DFT results

When MoO2Cl2 adsorbed on a full inhibitor layer of butyltrihydroxysilane (bound by Si(nBu)(OH)3 → SiC4H11O3* + ½ H2; 5.6 per nm²), less one molecule per cell, on bare TiN(100) slab (cell footprint 1.78 nm²) is calculated with r²SCAN+rVV10 (remark: it binds more strongly between the inhibitors), the shortest distance from the molecule's Cl to an inhibitor's H is 2.37 Å, the shortest distance from the molecule's Mo to an inhibitor's O is 1.97 Å, the height of the precursor's Mo above the undisturbed layer's top heavy atom is -3.2 Å and the net Bader charge of the adsorbed molecule is -0.30 e.